Simulation summary

We ran DFT (r2SCAN) on Ga on Ge's site next to interstitial Li in diamond-cubic Ge in Fd-3m (in its lowest form at each charge) and found that its relaxation volume in charge state 0 is 7.5 Å3, its slope of the defect formation energy versus biaxial strain in the (001) plane (tensile positive) for charge state 0 is -44 meV/%, its lowest slope of formation energy vs. tensile strain among defect orientations, uniaxial stress along [110], charge 0 is -23 meV/% and its maximum ∂E_form/∂ε over orientations, uniaxial tension along [110] with lateral relaxation, charge state 0 is -19 meV/%. When a Pd interstitial defect in 3C-silicon carbide (in the lowest form on its migration path) is calculated with DFT (PBEsol) (remark: not checked against measurements), the ΔV_rel (q = +1, E_F = E_V) is 18.4 Å3 and the trace of the relaxation volume tensor for q = +1, E_F at the CBM is 17.8 Å3. We ran DFT (r2SCAN) on a missing B atom adjacent to a Si atom occupying a B lattice site in c-boron nitride (in its lowest form at each charge) (remark: not checked against measurements) and found that its relaxation volume in charge state 0 is 7.7 Å3, its (dE_f/dε_∥)_min over orientations, (001) biaxial strain, tension positive, q = 0 is -333 meV/%, its upper bound over defect orientations of the formation energy change per unit tensile biaxial strain in the (001) plane, defect charge 0 is -226 meV/%, its lowest slope of formation energy vs. tensile strain among defect orientations, uniaxial stress along [110], charge 0 is -178 meV/% and its maximum ∂E_form/∂ε over orientations, uniaxial tension along [110] with lateral relaxation, charge state 0 is -106 meV/%. When Si on Al's site next to Ti on Al's site in wurtzite AlN in P63mc (in its lowest form at each charge) is calculated with hybrid DFT (HSE06) (remark: not checked against measurements), the ΔV_rel (q = +1, E_F = E_V) is 1.2 Å3, the trace of the relaxation volume tensor for q = +1, E_F at the CBM is 8.2 Å3, the strain derivative of the defect formation energy, dE_f/dε, for biaxial tension in the (001) plane, q = +1, E_F at the VBM is 24 meV/%, the strain derivative of the defect formation energy for uniaxial stress along [100] (tensile strain positive), charge state +1, E_F at the VBM, minimum over defect orientations is -10 meV/% and the max. dE_f/dε over orientations (uniaxial stress ∥ [100], tensile ε > 0, q = +1, E_F = E_VBM) is 24 meV/%. We ran DD-r2SCAN on a N atom occupying an As lattice site adjacent to As on the Ga site in gallium(III) arsenide (in its lowest form at each charge) and found that its relaxation volume in charge state 0 is -17.1 Å3, its slope of the defect formation energy versus biaxial strain in the (001) plane (tensile positive) for charge state 0 is 92 meV/%, its lowest slope of formation energy vs. tensile strain among defect orientations, uniaxial stress along [110], charge 0 is -20 meV/% and its maximum ∂E_form/∂ε over orientations, uniaxial tension along [110] with lateral relaxation, charge state 0 is 110 meV/%. When F on O's site next to Y on Zr's site in monoclinic ZrO2 in P21/c (in its lowest form at each charge) is calculated with hybrid DFT (HSE06) (remark: not checked against measurements), the ΔV_rel (q = +1, E_F = E_V) is 6.5 Å3 and the trace of the relaxation volume tensor for q = +1, E_F at the CBM is 5.9 Å3. When a C atom occupying a P lattice site adjacent to a C atom occupying a P lattice site in indium(III) phosphide (in its lowest form at each charge) is calculated with hybrid DFT (HSE06), the ΔV_rel (q = +2, E_F = E_V) is -3.7 Å3, the trace of the relaxation volume tensor for q = +2, E_F at the CBM is 24.7 Å3, the strain derivative of the defect formation energy, dE_f/dε, for biaxial tension in the (001) plane, q = +2, E_F at the VBM is 15 meV/%, the strain derivative of the defect formation energy for uniaxial stress along [110] (tensile strain positive), charge state +2, E_F at the VBM, minimum over defect orientations is -6 meV/% and the max. dE_f/dε over orientations (uniaxial stress ∥ [110], tensile ε > 0, q = +2, E_F = E_VBM) is 21 meV/%. We ran DFT (r2SCAN) on a Pt atom occupying an Al lattice site in corundum (aluminum oxide) (in its lowest form at each charge) (remark: not checked against measurements) and found that its ΔV_rel (q = -1, E_F = E_V) is 12.7 Å3 and its trace of the relaxation volume tensor for q = -1, E_F at the CBM is 4.7 Å3. When Te on a lattice site adjacent to Au on a lattice site in silicon (in its lowest form at each charge) is calculated with DD-r2SCAN (remark: the spin is unsure), the ΔV_rel (q = +1, E_F = E_V) is 16.0 Å3, the trace of the relaxation volume tensor for q = +1, E_F at the CBM is 13.3 Å3, the minimum dE_f/dε over defect orientations for biaxial tensile strain in the (001) plane, q = +1, E_F at the VBM is -216 meV/%, the upper bound over defect orientations of the formation energy change per unit tensile biaxial strain in the (001) plane, charge +1, Fermi level at VBM is -80 meV/%, the strain derivative of the defect formation energy for uniaxial stress along [110] (tensile strain positive), charge state +1, E_F at the VBM, minimum over defect orientations is -136 meV/% and the max. dE_f/dε over orientations (uniaxial stress ∥ [110], tensile ε > 0, q = +1, E_F = E_VBM) is 16 meV/%. When P on Si's site next to a vacancy of Hf in HfSiO4 in I41/amd (in its lowest form at each charge) is calculated with DD-r2SCAN (remark: not checked against measurements), the ΔV_rel (q = -1, E_F = E_V) is 3.2 Å3, the trace of the relaxation volume tensor for q = -1, E_F at the CBM is -0.7 Å3, the strain derivative of the defect formation energy, dE_f/dε, for biaxial tension in the (001) plane, q = -1, E_F at the VBM is -51 meV/%, the strain derivative of the defect formation energy for uniaxial stress along [100] (tensile strain positive), charge state -1, E_F at the VBM, minimum over defect orientations is -90 meV/% and the max. dE_f/dε over orientations (uniaxial stress ∥ [100], tensile ε > 0, q = -1, E_F = E_VBM) is 42 meV/%. We ran DFT (r2SCAN) on Nb on Sn's site next to a vacancy of Sn in rutile SnO2 in P42/mnm (in the lowest form on its migration path) (remark: not checked against measurements) and found that its ΔV_rel (q = -3, E_F = E_V) is 7.7 Å3 and its trace of the relaxation volume tensor for q = -3, E_F at the CBM is -18.0 Å3. We ran DD-r2SCAN on C on O's site next to C on O's site in HfZrO4 in Pc (an ordered alloy, in its lowest form at each charge) (remark: not checked against measurements) and found that its relaxation volume in charge state 0 is 7.4 Å3, its slope of the defect formation energy versus biaxial strain in the (001) plane (tensile positive) for charge state 0 is -374 meV/% and its dE_f/dε (uniaxial stress ∥ [100], tensile ε > 0, q = 0) is -138 meV/%. We ran DFT (r2SCAN) on a Li interstitial defect adjacent to a Zr atom occupying a Si lattice site in α-quartz silicon dioxide in P3221 (in its lowest form at each charge) (remark: not checked against measurements) and found that its relaxation volume in charge state 0 is 43.0 Å3. We ran DFT (r2SCAN) on B on C's site next to Ge on C's site in C in Fd-3m (in its lowest form at each charge) (remark: the pair may not be bound) and found that its ΔV_rel (q = -1, E_F = E_V) is 12.7 Å3, its trace of the relaxation volume tensor for q = -1, E_F at the CBM is 11.9 Å3, its strain derivative of the defect formation energy, dE_f/dε, for biaxial tension in the (001) plane, q = -1, E_F at the VBM is -638 meV/%, its strain derivative of the defect formation energy for uniaxial stress along [110] (tensile strain positive), charge state -1, E_F at the VBM, minimum over defect orientations is -316 meV/% and its max. dE_f/dε over orientations (uniaxial stress ∥ [110], tensile ε > 0, q = -1, E_F = E_VBM) is -314 meV/%. When a native O interstitial adjacent to a Si atom occupying an Y lattice site in cubic yttria (in its lowest form at each charge) is calculated with DFT (r2SCAN) (remark: not checked against measurements), the ΔV_rel (q = -1, E_F = E_V) is 3.6 Å3, the trace of the relaxation volume tensor for q = -1, E_F at the CBM is -0.8 Å3, the minimum dE_f/dε over defect orientations for biaxial tensile strain in the (001) plane, q = -1, E_F at the VBM is -60 meV/%, the upper bound over defect orientations of the formation energy change per unit tensile biaxial strain in the (001) plane, charge -1, Fermi level at VBM is -12 meV/%, the strain derivative of the defect formation energy for uniaxial stress along [110] (tensile strain positive), charge state -1, E_F at the VBM, minimum over defect orientations is -94 meV/% and the max. dE_f/dε over orientations (uniaxial stress ∥ [110], tensile ε > 0, q = -1, E_F = E_VBM) is 77 meV/%. We ran DFT (r2SCAN) on a Nb atom occupying a Hf lattice site adjacent to an Al atom occupying a Hf lattice site in monoclinic hafnia (in its lowest form at each charge) (remark: not checked against measurements) and found that its ΔV_rel (q = -1, E_F = E_V) is -4.3 Å3 and its trace of the relaxation volume tensor for q = -1, E_F at the CBM is -5.1 Å3. When Fe on Ga's site next to interstitial H in β-Ga2O3 in C2/m (in its lowest form at each charge) is calculated with DFT (r2SCAN) (remark: not checked against measurements), the ΔV_rel (q = +1, E_F = E_V) is 4.4 Å3 and the trace of the relaxation volume tensor for q = +1, E_F at the CBM is 11.6 Å3. When Be on B's site next to C on As's site in cubic BAs in F-43m (in its lowest form at each charge) is calculated with DD-r2SCAN (remark: the pair may not be bound; not checked against measurements), the ΔV_rel (q = -2, E_F = E_V) is -10.5 Å3, the trace of the relaxation volume tensor for q = -2, E_F at the CBM is -8.4 Å3, the strain derivative of the defect formation energy, dE_f/dε, for biaxial tension in the (001) plane, q = -2, E_F at the VBM is 146 meV/%, the strain derivative of the defect formation energy for uniaxial stress along [110] (tensile strain positive), charge state -2, E_F at the VBM, minimum over defect orientations is 61 meV/% and the max. dE_f/dε over orientations (uniaxial stress ∥ [110], tensile ε > 0, q = -2, E_F = E_VBM) is 83 meV/%. When a Pt interstitial defect in zincblende zinc sulphide (in the lowest form on its migration path) is calculated with hybrid DFT (HSE06) (remark: not checked against measurements), the relaxation volume in charge state 0 is 23.0 Å3. When a Fe atom occupying a Ge lattice site in argutite (germania) (in its lowest form at each charge) is calculated with hybrid DFT (HSE06) (remark: not checked against measurements), the ΔV_rel (q = +1, E_F = E_V) is -0.5 Å3 and the trace of the relaxation volume tensor for q = +1, E_F at the CBM is 8.0 Å3. We ran DD-r2SCAN on a missing Ga atom adjacent to a Be atom occupying a Ga lattice site in gallium(III) nitride (in its lowest form at each charge) (remark: not checked against measurements) and found that its ΔV_rel (q = -2, E_F = E_V) is -3.0 Å3, its trace of the relaxation volume tensor for q = -2, E_F at the CBM is -15.1 Å3, its strain derivative of the defect formation energy, dE_f/dε, for biaxial tension in the (001) plane, q = -2, E_F at the VBM is 116 meV/%, its strain derivative of the defect formation energy for uniaxial stress along [100] (tensile strain positive), charge state -2, E_F at the VBM, minimum over defect orientations is 19 meV/% and its max. dE_f/dε over orientations (uniaxial stress ∥ [100], tensile ε > 0, q = -2, E_F = E_VBM) is 50 meV/%. When N on O's site next to a vacancy of O in Si2N2O in Cmc21 (in its lowest form at each charge) is calculated with hybrid DFT (HSE06) (remark: not checked against measurements), the relaxation volume in charge state 0 is -5.9 Å3. We ran DFT (r2SCAN) on interstitial H in HfB2 in P6/mmm (most stable site, H next to 1 B) (remark: rough, from a coarse k-mesh) and found that its V_rel is 2.3 Å3. When Rh on Zn's site in wurtzite ZnO in P63mc (in its lowest form at each charge) is calculated with DFT (r2SCAN) (remark: not checked against measurements), the relaxation volume in charge state 0 is 5.6 Å3, the slope of the defect formation energy versus biaxial strain in the (001) plane (tensile positive) for charge state 0 is -53 meV/% and the dE_f/dε (uniaxial stress ∥ [100], tensile ε > 0, q = 0) is -14 meV/%.